First-principles data

| formula | case | theory | remark | result |
|---|---|---|---|---|
| layer-doped Pca21 HfO2 (Sr cation fraction 6.25%, adjacent cation planes parallel to the ab plane filled in succession, charge compensated by vacancies on 3.12% of the O sublattice) | unstressed Hf30Sr2O62 supercell, single-domain, long axis labelled 1, positive 3 along the polarization relative to the fluorite parent phase | r²SCAN | not checked against measurements | elastic constant C11 361 GPa; elastic constant C22 355 GPa; elastic constant C33 377 GPa; elastic constant C23 118 GPa; elastic constant C13 111 GPa; elastic constant C12 135 GPa |
| cation-deficient wurtzite Ga0.75Sc0.25N with 2.08% of cation sites vacant to compensate O on 6.25% of anion sites | zero pressure, one Ga35Sc12N45O3 SQS, single-domain state | r2SCAN+rVV10 | not checked against measurements | elastic constant C11 286 GPa; elastic constant C12 135 GPa; elastic constant C13 116 GPa; elastic constant C33 251 GPa; elastic constant C44 76 GPa |
| polar Pca2₁ phase of HfO2 with 6.25 cat.% Ti | (111) film, +2% biaxial strain, Hf30Ti2O64 SQS cell, single domain, axis 1 = long axis, axis 3 ∥ P (fluorite reference) | GGA-PBEsol | not checked against measurements | elastic constant C11 245 GPa; elastic constant C22 359 GPa; elastic constant C33 362 GPa; elastic constant C23 104 GPa; elastic constant C13 57 GPa; elastic constant C12 80 GPa |
| wurtzite AlN doped with 8.33% Gd on the cation sites | (0001) film, biaxial strain ε = +3%, one Al44Gd4N48 quasirandom cell, no domain walls | GGA-PBEsol | not checked against measurements | elastic constant C11 291 GPa; elastic constant C12 102 GPa; elastic constant C13 108 GPa; elastic constant C33 236 GPa; elastic constant C44 110 GPa |
| wurtzite AlN with Mg on 6.25% of the cation sites and compensating vacancies on 2.08% of the N sites | zero pressure, one Al45Mg3N47 SQS, single-domain state | r2SCAN+rVV10 | not checked against measurements | elastic constant C11 371 GPa; elastic constant C12 134 GPa; elastic constant C13 105 GPa; elastic constant C33 337 GPa; elastic constant C44 111 GPa |
| wurtzite AlN doped with 16.7% Er on the cation sites | zero pressure, one Al40Er8N48 SQS, single-domain state | LDA | not checked against measurements | elastic constant C11 318 GPa; elastic constant C12 144 GPa; elastic constant C13 126 GPa; elastic constant C33 279 GPa; elastic constant C44 95 GPa |
| wurtzite Al0.75Sc0.25N with Zn on 2.08% of the cation sites and Si on 2.08% of the cation sites | stress-free, one quasi-random Al34Sc12SiZnN48 cell, single domain | HSE06 | not checked against measurements | elastic constant C11 331 GPa; elastic constant C12 146 GPa; elastic constant C13 129 GPa; elastic constant C33 254 GPa; elastic constant C44 105 GPa |
| polar orthorhombic (Pca21) Hf0.5Zr0.5O2 with Ba on 3.12% of the cation sites and compensating vacancies on 1.56% of the O sites | (111) film at 0% biaxial strain, one quasi-random Zr16Hf15BaO63 cell, single domain, axis 1 the long one and 3 along the polarization as counted from fluorite | r2SCAN+rVV10 | not checked against measurements | elastic constant C11 373 GPa; elastic constant C22 365 GPa; elastic constant C33 365 GPa; elastic constant C23 119 GPa; elastic constant C13 110 GPa; elastic constant C12 140 GPa |
| polar orthorhombic (Pca21) HfO2 with Ce on 6.25% of the cation sites | (111) film at +1% biaxial strain, one quasi-random Hf30Ce2O64 cell, single domain, axis 1 the long one and 3 along the polarization as counted from fluorite | r2SCAN+rVV10 | not checked against measurements | elastic constant C11 360 GPa; elastic constant C22 399 GPa; elastic constant C33 390 GPa; elastic constant C23 129 GPa; elastic constant C13 105 GPa; elastic constant C12 138 GPa |
| wurtzite GaN with Sc on 50% of the cation sites | (0001) film at -1% biaxial strain, one quasi-random Ga24Sc24N48 cell, single domain | r²SCAN | not checked against measurements | elastic constant C11 269 GPa; elastic constant C12 148 GPa; elastic constant C13 130 GPa; elastic constant C33 183 GPa; elastic constant C44 75 GPa |
| Mg-Ta co-doped wurtzite GaN with 8.33% Mg and 4.17% Ta on the cation sites | zero pressure, one Ga42Mg4Ta2N48 SQS, single-domain state | r²SCAN | not checked against measurements | elastic constant C11 332 GPa; elastic constant C12 127 GPa; elastic constant C13 99 GPa; elastic constant C33 351 GPa; elastic constant C44 90 GPa |
| polar orthorhombic (Pca21) HfO2 with Y on 3.12% of the cation sites and Ta on 3.12% of the cation sites | zero external stress, one Hf30YTaO64 SQS supercell, one domain, index 1 for the long axis and 3 for the polar axis, pointing along P relative to fluorite | GGA-PBEsol | not checked against measurements | elastic constant C11 384 GPa; elastic constant C22 395 GPa; elastic constant C33 383 GPa; elastic constant C23 130 GPa; elastic constant C13 117 GPa; elastic constant C12 151 GPa |
| wurtzite Ga0.75Sc0.25N doped with 8.33% Y on the cation sites | zero pressure, one Ga32Sc12Y4N48 SQS, single-domain state | GGA-PBEsol | not checked against measurements | elastic constant C11 258 GPa; elastic constant C12 136 GPa; elastic constant C13 116 GPa; elastic constant C33 211 GPa; elastic constant C44 70 GPa |
| polar Pca2₁ ZrO2 containing Sc on 6.25% of cation sites together with compensating O-site vacancies on 1.56% of O sites | (111) film, 0% biaxial strain, Zr30Sc2O63 SQS cell, single domain, axis 1 = long axis, axis 3 ∥ P (fluorite reference) | r²SCAN | not checked against measurements | elastic constant C11 345 GPa; elastic constant C22 378 GPa; elastic constant C33 382 GPa; elastic constant C23 127 GPa; elastic constant C13 103 GPa; elastic constant C12 136 GPa |
| wz-AlN with Sc on 41.7% of all cation sites, ordered into alternate cation layers along c | monodomain state, Al28Sc20N48 cell at its equilibrium lattice parameters | GGA-PBEsol | - | elastic constant C11 280 GPa; elastic constant C12 131 GPa; elastic constant C13 132 GPa; elastic constant C33 190 GPa; elastic constant C44 79 GPa |
| polar orthorhombic (Pca21) Hf0.5Zr0.5O2 with Fe on 18.8% of the cation sites and compensating vacancies on 4.69% of the O sites | stress-free, one quasi-random Hf13Zr13Fe6O61 cell, single domain, axis 1 the long one and 3 along the polarization as counted from fluorite | r2SCAN+rVV10 | not checked against measurements; an electronic state is unsure | elastic constant C11 325 GPa; elastic constant C22 357 GPa; elastic constant C33 347 GPa; elastic constant C23 120 GPa; elastic constant C13 106 GPa; elastic constant C12 136 GPa |
| polar orthorhombic (Pca21) ZrO2 with Ni on 9.38% of the cation sites and compensating vacancies on 4.69% of the O sites | stress-free, one quasi-random Zr29Ni3O61 cell, single domain, axis 1 the long one and 3 along the polarization as counted from fluorite | r2SCAN+rVV10 | not checked against measurements | elastic constant C11 291 GPa; elastic constant C22 357 GPa; elastic constant C33 346 GPa; elastic constant C23 121 GPa; elastic constant C13 88 GPa; elastic constant C12 122 GPa |
| wurtzite AlN doped with 41.7% Sc on the cation sites | zero pressure, one Al28Sc20N48 SQS, single-domain state | LDA | - | elastic constant C11 299 GPa; elastic constant C12 166 GPa; elastic constant C13 147 GPa; elastic constant C33 136 GPa; elastic constant C44 108 GPa |
| polar orthorhombic (Pca21) ZrO2 with Gd on 6.25% of the cation sites and Nb on 6.25% of the cation sites | zero external stress, one Zr28Gd2Nb2O64 SQS supercell, one domain, index 1 for the long axis and 3 for the polar axis, pointing along P relative to fluorite | GGA-PBEsol | not checked against measurements | elastic constant C11 345 GPa; elastic constant C22 365 GPa; elastic constant C33 351 GPa; elastic constant C23 122 GPa; elastic constant C13 107 GPa; elastic constant C12 138 GPa |
| wurtzite GaN with Zn on 16.7% of the cation sites and Zr on 16.7% of the cation sites | stress-free, one quasi-random Ga32Zn8Zr8N48 cell, single domain | HSE06 | not checked against measurements | elastic constant C11 295 GPa; elastic constant C12 133 GPa; elastic constant C13 112 GPa; elastic constant C33 264 GPa; elastic constant C44 80 GPa |
| polar orthorhombic (Pca21) HfO2 with Gd on 6.25% of the cation sites and Ta on 6.25% of the cation sites | zero external stress, one Hf28Gd2Ta2O64 SQS supercell, one domain, index 1 for the long axis and 3 for the polar axis, pointing along P relative to fluorite | r²SCAN | not checked against measurements | elastic constant C11 366 GPa; elastic constant C22 405 GPa; elastic constant C33 394 GPa; elastic constant C23 131 GPa; elastic constant C13 108 GPa; elastic constant C12 141 GPa |
| wurtzite ZnO doped with 25% Be on the cation sites | (0001) film, biaxial strain ε = -2%, one Zn36Be12O48 quasirandom cell, no domain walls | LDA | not checked against measurements; linear only in small strains | elastic constant C11 264 GPa; elastic constant C12 152 GPa; elastic constant C13 130 GPa; elastic constant C33 302 GPa; elastic constant C44 48 GPa |
| wurtzite Al0.67Sc0.33N with Lu on 2.08% of the cation sites | stress-free, one quasi-random Al31Sc16LuN48 cell, single domain | LDA | not checked against measurements | elastic constant C11 306 GPa; elastic constant C12 158 GPa; elastic constant C13 142 GPa; elastic constant C33 181 GPa; elastic constant C44 102 GPa |
| polar orthorhombic (Pca21) HfO2 | (111) film at +1% biaxial strain, single domain, axis 1 the long one and 3 along the polarization as counted from fluorite | GGA-PBEsol | not checked against measurements | elastic constant C11 363 GPa; elastic constant C22 392 GPa; elastic constant C33 385 GPa; elastic constant C23 125 GPa; elastic constant C13 105 GPa; elastic constant C12 137 GPa |
| polar Pca2₁ Hf0.5Zr0.5O2 containing Ga on 12.5% of cation sites together with compensating O-site vacancies on 3.12% of O sites | (001) film, -2% biaxial strain, Hf14Zr14Ga4O62 SQS cell, single domain, axis 1 = long axis, axis 3 ∥ P (fluorite reference) | GGA-PBEsol | not checked against measurements | elastic constant C11 360 GPa; elastic constant C22 353 GPa; elastic constant C33 373 GPa; elastic constant C23 134 GPa; elastic constant C13 106 GPa; elastic constant C12 157 GPa |
| polar Pca2₁ phase of Hf0.5Zr0.5O2 with 6.25 cat.% Si | (111) film, -2% biaxial strain, Hf15Zr15Si2O64 SQS cell, single domain, axis 1 = long axis, axis 3 ∥ P (fluorite reference) | GGA-PBEsol | not checked against measurements | elastic constant C11 327 GPa; elastic constant C22 382 GPa; elastic constant C33 375 GPa; elastic constant C23 141 GPa; elastic constant C13 112 GPa; elastic constant C12 143 GPa |
| wurtzite AlN doped with 16.7% B on the cation sites | (0001) film, biaxial strain ε = -3%, one Al40B8N48 quasirandom cell, no domain walls | GGA-PBEsol | not checked against measurements; linear only in small strains | elastic constant C11 477 GPa; elastic constant C12 194 GPa; elastic constant C13 118 GPa; elastic constant C33 339 GPa; elastic constant C44 109 GPa |
| polar Pca2₁ ZrO2 containing Ba on 6.25% of cation sites together with compensating O-site vacancies on 3.12% of O sites | (111) film, 0% biaxial strain, Zr30Ba2O62 SQS cell, single domain, axis 1 = long axis, axis 3 ∥ P (fluorite reference) | GGA-PBEsol | not checked against measurements | elastic constant C11 323 GPa; elastic constant C22 301 GPa; elastic constant C33 313 GPa; elastic constant C23 100 GPa; elastic constant C13 99 GPa; elastic constant C12 121 GPa |
| Ca-V co-doped wurtzite AlN with 8.33% Ca and 4.17% V on the cation sites | zero pressure, one Al42Ca4V2N48 SQS, single-domain state | GGA-PBEsol | not checked against measurements | elastic constant C11 322 GPa; elastic constant C12 132 GPa; elastic constant C13 115 GPa; elastic constant C33 282 GPa; elastic constant C44 95 GPa |
| polar orthorhombic (Pca21) Hf0.5Zr0.5O2 with Al on 12.5% of the cation sites and compensating vacancies on 3.12% of the O sites | stress-free, one quasi-random Hf14Zr14Al4O62 cell, single domain, axis 1 the long one and 3 along the polarization as counted from fluorite | r2SCAN+rVV10 | not checked against measurements; the polar phase is strongly distorted; a more distorted form of the stress-free polar phase is lower; linear only in small strains | elastic constant C11 305 GPa; elastic constant C22 376 GPa; elastic constant C33 356 GPa; elastic constant C23 121 GPa; elastic constant C13 93 GPa; elastic constant C12 122 GPa |
| polar Pca2₁ HfO2 containing Sr on 3.12% of cation sites together with compensating O-site vacancies on 1.56% of O sites | (111) film, -2% biaxial strain, Hf31SrO63 SQS cell, single domain, axis 1 = long axis, axis 3 ∥ P (fluorite reference) | GGA-PBEsol | not checked against measurements | elastic constant C11 413 GPa; elastic constant C22 383 GPa; elastic constant C33 371 GPa; elastic constant C23 130 GPa; elastic constant C13 134 GPa; elastic constant C12 169 GPa |
| wurtzite Al0.67Sc0.33N doped with 8.33% B on the cation sites | (0001) film, biaxial strain ε = -1%, one Al28Sc16B4N48 quasirandom cell, no domain walls | GGA-PBEsol | not checked against measurements | elastic constant C11 291 GPa; elastic constant C12 154 GPa; elastic constant C13 123 GPa; elastic constant C33 187 GPa; elastic constant C44 86 GPa |